How well do first-principles methods describe Zr3Si (P42/n)?

Lattice constant a. Calculations give 11.03 Å with r2SCAN meta-GGA. In the lab it is 11.01 Å (Ti3P type).